First-principles data

Crystal & Symmetry & Case & Functional & Remark & Result \\
\hline
Ru(0001), with a quarter layer of O in hcp hollows (2×2) & - & C atom (bonded to 2 H and C, and to Ru of the surface; one of 2 alike) of intact adsorbed C2H4, coverage 0.99 per nm² & PBEsol ΔSCF on r2SCAN+rVV10 geometries & - & binding energy of the C 1s photoemission line (zero at the Fermi level, calibrated using one measured line) 283.59 eV \\
gas-phase reaction Ge(guan)2 → Ge(guan) + guan & - & guan: N,N'-diisopropyl-2-dimethylamidoguanidinato & PBE0-D3(BJ) & - & min. d(Ge-N) to the dissociating ligand, reactant structure 1.979 Å; longest Ge-N bond length to the leaving ligand in the reactant 2.405 Å; total Wiberg-Mayer bond order to the leaving ligand 0.97; net charge on the dissociating ligand in the undissociated reactant from Bader analysis -0.60 e; electronic dissociation energy with fragments kept at their geometries in the reactant 370 kJ mol⁻¹ \\
a-InGaZnO4 at a low density of 5.53 g/cm³ & - & O atom (bonded to 2 In and 1 Ga; 3.81 Å from the defect) at an O vacancy (charge 0; the missing O was bonded to 2 In and 1 Ga; nearest metals Ga at 1.8 Å, In at 1.8 Å, In at 2.7 Å, Ga at 2.9 Å and Zn at 3.3 Å) & LAK on r2SCAN geometries & such values missed their lab check; a learned potential made the glass & NQCC C_Q for ¹⁷O 4.92 MHz \\
bare wurtzite ZnO(10-10) & - & ordered monolayer of the thiol C4H10S (R-SH → RS* + H*, R = butyl, H* on a surface anion), molecules packed at 3.98 per nm², 2 to a cell & rev-vdW-DF2 & - & N_gauche in the tails 0 per cell; avg. no. of bonds to substrate 1.5 per molecule; mean S_ads–Zn_surf bond length 2.35 Å \\
dissociation of adsorbed SiI2CH3 into adsorbed CH3 and SiI2 on the Si-terminated (112) surface of tetragonal WSi2 & - & - & harmonic transition-state theory on r2SCAN+rVV10//rev-vdW-DF2 & the same calculation in rev-vdW-DF2 missed its lab check on barriers; only an estimate, as no saddle converged & log10 of the forward rate constant in s⁻¹ at 200 °C 1.5; log10 of the forward rate constant in s⁻¹ at 300 °C 3.4; log10 of the forward rate constant in s⁻¹ at 400 °C 4.8 \\
gas-phase dissociative electron attachment e⁻ + SnCl3(OtBu) → SnCl3⁻ + OtBu & - & - & ωB97M-V//ωB97X-D3(BJ) & not checked against measurements & thermodynamic threshold (T = 0 K) -0.90 eV \\
a free-standing (100) film of 7 cation layers cut from tetragonal (P42/nmc) ZrO2 & - & indexed on a 3.6 × 3.6 × 5.2 Å cell, bare & r2SCAN+rVV10 & not checked against measurements & mean cation–O bond length for 3-coordinate O at the surface 2.16 Å; average Bader charge on surface O atoms bonded to 3 cations -1.32 e \\
CuSe & Cmcm & r2SCAN structure, axes a < b < c & DFT (r2SCAN) & - & ⟨vF⟩ 5.17 ×10⁵ m/s \\